DFT results

## hexagonal 2H-MoS2 (P63/mmc) with Mo sites 4.17% occupied by Tc (7.7×10²⁰ dopants/cm³), bulk vdW solid, neutral dopant array, undoped-host lattice parameters from r2SCAN+rVV10, site point group mm2, SOC off
TASK on r2SCAN+rVV10 geometries results
remark: not checked against measurements; another form is close in energy, and other methods may prefer it
first moment of the majority-spin Tc d-derived conduction-band level, measured from the VBM: 1.29 eV
bottom of the majority-spin Tc d level in the conduction band, above the valence band edge: 1.20 eV
upper band edge of the majority-channel Tc d states in the conduction band relative to the VBM: 1.39 eV
fractional occupation of the majority-spin Tc d level in the CB: 0.0 %
fraction on Tc of the Tc d level in the majority-spin conduction band: 27 %